compound; system; method; remark; E_b (positive = bound) vs. 2 isolated interstitial F atoms 5.4 Å into a-SiO2, E_F at the VBM of a-InGaZnO4 [eV]; E_b (positive = bound) vs. 2 isolated interstitial F atoms 5.4 Å into a-SiO2, E_F at midgap of a-InGaZnO4 [eV]; binding energy, positive = bound, referenced to 2 separate F interstitial atoms 5.4 Å into the amorphous SiO2, at E_F = E_C(a-InGaZnO4) [eV]
O vacancy plus 2 F near the a-SiO2/a-InGaZnO4 heterointerface, model 2; 0.5 Å into the amorphous InGaZnO4 from interface 1; r²SCAN; "one site in one model; includes a wider rearrangement of the stack; a lower structure may be missing; not checked against measurements"; 3.98; 5.49; 6.32